Calculated properties

Within r2SCAN meta-GGA, a freestanding sheet of ordered Hf$_{0.5}$Zr$_{0.5}$S$_2$ (isotropic in-plane strain of -3%) is found to have an ionization potential of 6.5 eV.

Within RPBE, a freestanding sheet of ordered SnS$_{0.75}$Se$_{0.25}$ (isotropic in-plane strain of +2.25%) is found to have an ionization potential of 4.2 eV.

A freestanding sheet of ordered PbS$_{0.5}$Se$_{0.5}$ (isotropic in-plane strain of +2%) was studied in DFT (PBEsol) (remark: doubtful), where its ionization potential equals 4.6 eV.

A freestanding sheet of S1 Se1 Sn1 (isotropic in-plane strain of +0.8%) was studied in HSE06 hybrid DFT (remark: doubtful), where its ionization potential equals 6.9 eV.

A sheet of CdZnBr4 (on the lattice of CdZnCl4) was studied in HSE06 hybrid DFT, where its ionization potential equals 7.5 eV.

Within HSE06@PBE, a sheet of Bi2S3 (on the lattice of Bi2Se3) is found to have an ionization potential of 6.9 eV.

Within HSE06@PBE, a freestanding sheet of molybdenum diselenide is found to have an ionization potential of 5.4 eV.

Within DFT (PBE), a sheet of Ge2SiP3 is found to have an ionization potential of 5.7 eV.

Within HSE03, a sheet of TiZr2S6 (+2.4% uniaxial strain in its plane, at right angles to a shortest lattice vector) is found to have an ionization potential of 6.6 eV.

A sheet of MoSSe was studied in HSE06 hybrid DFT (remark: doubtful), where its ionization potential equals 6.4 eV.

A freestanding sheet of sodium tetrachlorobismuthate was studied in PW91, where its ionization potential equals 7.6 eV.

A freestanding sheet of ordered W$_{0.5}$Mo$_{0.5}$Te$_2$ (isotropic in-plane strain of +1.2%) was studied in PBE+rVV10L, where its ionization potential equals 4.9 eV.

A sheet of As2Se3 (+0.8% uniaxial strain along a shortest lattice vector) was studied in DFT (PBEsol), where its ionization potential equals 5.2 eV.

A freestanding sheet of ordered Sb$_2$Se$_{1.5}$Te$_{1.25}$S$_{0.25}$ was studied in PBE+D3(BJ) (remark: doubtful), where its ionization potential equals 4.4 eV.

A freestanding sheet of molybdenum ditelluride was studied in DFT-LDA, where its ionization potential equals 5.1 eV.

A sheet of WSSe (-1% biaxial strain in its plane) was studied in HSE03 (remark: doubtful), where its ionization potential equals 5.4 eV.

Within r²SCAN0, a freestanding sheet of manganese dibromide (isotropic in-plane strain of +0.5%) is found to have an ionization potential of 8.1 eV.

A freestanding sheet of Bi1 I6 Sb1 was studied in DFT (PBE), where its ionization potential equals 6.3 eV.

A freestanding sheet of Pb1 Te2 Zn1 (isotropic in-plane strain of +0.5%) was studied in revPBE+D3(BJ) (remark: doubtful), where its ionization potential equals 5.3 eV.

A freestanding sheet of Se1 Te1 Ti1 (in the ZrSeTe lattice) was studied in DFT (PBE), where its ionization potential equals 5.0 eV.

A freestanding sheet of Sb2 Sn1 Te4 was studied in DFT (PBE), where its ionization potential equals 4.9 eV.

A freestanding sheet of ordered Sn$_{0.5}$Ge$_{0.5}$O$_2$ (uniaxial ε = -1.6% along the shortest lattice translation) was studied in DFT (PBEsol), where its ionization potential equals 8.6 eV.

Within r2SCAN meta-GGA, a freestanding sheet of stannous oxide is found to have an ionization potential of 5.3 eV.

A freestanding sheet of Ga5 In1 Te6 was studied in r2SCAN meta-GGA, where its ionization potential equals 5.3 eV.

A sheet of HfSn3S8 was studied in WC, where its ionization potential equals 6.6 eV.

A sheet of GeSe (+0.75% biaxial strain in its plane) was studied in DFT (PBE), where its ionization potential equals 4.6 eV.

A freestanding sheet of Br1 Ge1 N1 (in the TiNBr lattice) was studied in r2SCAN meta-GGA, where its ionization potential equals 6.9 eV.

A freestanding sheet of tin(II) selenide (isotropic in-plane strain of -2%) was studied in DFT (PBE) (remark: doubtful: the k-points may have missed a band edge, or a crossing of bands), where its ionization potential equals 3.9 eV.

A freestanding sheet of tungsten disulphide was studied in rev-vdW-DF2, where its ionization potential equals 5.9 eV.

Within TPSS, a sheet of MoO3 (-1.6% biaxial strain in its plane) is found to have an ionization potential of 8.5 eV.

Within HSE06 hybrid DFT, a freestanding sheet of Bi1 Sb1 Se3 (isotropic in-plane strain of +1%) (remark: doubtful) is found to have an ionization potential of 6.0 eV.

Within DFT (PBE), a sheet of TlGaSSe (remark: doubtful) is found to have an ionization potential of 5.8 eV.